Computed values

- AlFeMn₂ in F-43m, neutral aluminum monovacancy, 32-atom cell, from the pure elements: DFT-PBEsol (remark: doubtful) E_f 2.97 eV
- Ge₂LaRh in Cmcm, neutral lanthanum monovacancy, 32-atom cell: DFT-HSE06 near-Fermi-level density of states (DOS, window half-width ≈ 0.4 eV) 0.422 states/eV per atom
- CuSc₂Y in Cmcm, (110) facet, 8.5 Å film: vdW-DF2 near-Fermi-level density of states (DOS, window half-width ≈ 0.2 eV) 1.423 states/eV per atom
- BiMg₂Pd in P4/mmm, (110) facet, 7.0 Å film: DFT-r2SCAN specific surface energy 0.59 J m⁻²
- Ti4CuNi in P4/mmm: BEEF-vdW atomic volume 15.2 Å3/atom
- MgPt₂Sn₃Sr₂ in Cm: DFT-PBEsol atomic volume 23.8 Å3/atom
- cubic calcium fluoride, copper substituting for calcium, 1 in 8: vdW-DF2 theoretical energy gap between occupied and unoccupied states 0.888 eV
- Co₄Cu, thin (110)-oriented layer, about 12 Å thick ({210} on the underlying cubic axes), with Pt for the outermost Co: DFT-HSE06 near-Fermi-level density of states (DOS, window half-width ≈ 0.2 eV) 0.217 states/eV per atom, degree of spin polarisation around EF -3.01 %, maximum atom-resolved spin moment 2.339 μB
- Ga₂Ni₅Pt₂ in C2/m, (100) facet, 10.5 Å film: DFT-HSE06 theoretical E_gap 0.00 eV
- BiLaNi in F-43m: DFT-r2SCAN unit-cell parameter a 6.706 angstrom, crystal density 8.957 g/cc, nearest-neighbor distance averaged over all atoms 2.904 angstrom, shortest interatomic distance 2.904 angstrom
- YHfPt4Ga2 in P-6m2: DFT-PBEsol elastic modulus C33 244.2 GPa, elastic modulus C44 54.79 GPa, Hill-averaged Poisson ratio 0.347, longitudinal sound speed in the polycrystalline material 4.155 km s⁻¹, polycrystalline shear wave velocity 2.012 km s⁻¹, θD^el 259.1 K
- InNTi₃ in Cmmm, neutral nitrogen monovacancy, 30-atom cell: r2SCAN+SOC near-Fermi-level density of states (DOS, window half-width ≈ 0.4 eV) 0.724 states/eV per atom
- HgMgS₃Zn in Imm2, (010) facet, 8.0 Å film: DFT (LDA) EA 4.57 eV
- Br₆GeScTl in P312, (11-20) facet, 10.5 Å film: HISS+SOC theoretical E_gap 3.96 eV
- YRh2B2C in I4/mmm, (100) surface, 5.6 Å film: DFT-r2SCAN nearest-neighbor distance averaged over all atoms 1.883 angstrom, film thickness measured between the outermost atomic centers 3.778 angstrom, shortest interatomic distance 1.453 angstrom
- Cs₄FeO₃ in P-1, neutral interstitial oxygen, 32-atom cell: DFT-HSE06 (remark: doubtful) theoretical widest band gap in the vicinity of the Fermi level 1.636 eV
- Co₃Fe₃Ni₉Pd in Pm, platinum substituting for cobalt (next to 1 Co, 2 Fe, 7 Ni and 2 Pd), 1 in 6: SevenNet-l3i5 (machine-learned potential) substitution energy E_sub -0.22 eV
- Cu₂Nb in P6/mmm, (10-11) facet, 10.5 Å film: DFT-r2SCAN specific surface energy 2.18 J m⁻²
- Al₃Ga₂InSb₆ in Cm: DFT-HSE06 theoretical widest band gap in the vicinity of the Fermi level 1.041 eV, theoretical energy gap between occupied and unoccupied states 1.041 eV
- CuO₄Ru in P2₁/c, (001) facet, 10.3 Å film: DFT-HSE06 near-Fermi-level density of states (DOS, window half-width ≈ 0.2 eV) 0.325 states/eV per atom
- HfIn₃Sc₂ in P4/mmm, (110) facet, 4.5 Å film: DFT-HSE06 (remark: doubtful: it includes the strain energy of another functional's geometry) specific surface energy 1.15 J m⁻²
- Pd2Ag7 in P-31m, In substituting for Ag (next to 10 Ag and 2 Pd), 1 in 21: r2SCAN+D3(BJ)-ATM+SOC (remark: doubtful: it includes the strain energy of another functional's geometry) substitution energy E_sub -0.24 eV
- V7Pd in Im-3m: DFT-HSE06 theoretical E_gap 0.00 eV
- As₂GaIn₅Sb₄ in C2, (100) facet, 6.7 Å film: DFT-PBEsol specific surface energy 0.50 J m⁻²
- pyrite-type PbO2 in Pa-3, Zn substituting for Pb, 25% Zn: DFT-r2SCAN unit-cell parameter a 5.281 angstrom, average distance from the dopant site to its 6 nearest neighbors 2.112 angstrom, relative change in volume per atom -4.713 %
- nickel monoaluminide in P3m1, (11-20) facet, 5.4 Å film: DFT (LDA) near-Fermi-level density of states (DOS, window half-width ≈ 0.2 eV) 0.841 states/eV per atom
- LuO₂Rb in P6₃/mmc, (11-20) facet, 8.5 Å film: DFT-r2SCAN specific surface energy 1.05 J m⁻²
- ordered LiBa₀.₅Sr₀.₅Sb in P-3m1, (11-20) facet, 9.7 Å film: DFT (LDA) (remark: doubtful: it includes the strain energy of another functional's geometry) specific surface energy 0.66 J m⁻²
- CaCuO₂ in Cmcm, (001) facet, 7.7 Å film: DFT-PBEsol EA 3.75 eV
- ordered WSSe₀.₅Te₀.₅ in P3m1: DFT-HSE06 theoretical energy gap between occupied and unoccupied states 0.354 eV
- Sr3CaAg8 in C2: DFT-PBEsol enthalpy of formation -0.27 eV atom⁻¹
- Ba4Au5Ge3 in Cm, neutral Ge vacancy (next to 3 Au and 1 Ge), 36-atom cell: DFT-r2SCAN average outward displacement of the defect's nearest neighbors 0.483 angstrom, maximum host-atom displacement 0.911 angstrom